We ran r2SCAN with HSE06 band edges on Si on N's site in Hf2N2S in P-3m1 (remark: further charges may be stable) and found that its transition level above valence band (0/-1) is 1.59 eV and its transition level below conduction band (0/-1) is 0.17 eV.
When the (100) surface of Li23Sr6 in Fm-3m (ending in half a plane of Li over 4 Li and Sr and, on the other side, ending in half a plane of Li over Li3Sr4) is calculated with r²SCAN, the mean surface energy is 0.49 J/m² and the mean tensile surface stress averaged over directions is 0.1 N/m.
When Hf2AsS2 in No. 166 is calculated with r2SCAN+rVV10, the exfoliation energy is 20.3 meV/Å², the exfoliation energy is 48 meV/atom, the layer states at Fermi level is 0.31 per eV per atom, the layer work function is 5.07 eV and the layer thickness between outermost nuclei is 6.05 Å.
When substitutional fluorine on the oxygen site in double perovskite NbTmBa2O6 is calculated with r2SCAN with HSE06 band edges (remark: further charges may be stable), the unpaired electrons (charge +1) is 0.00 and the unpaired electrons (charge 0) is 1.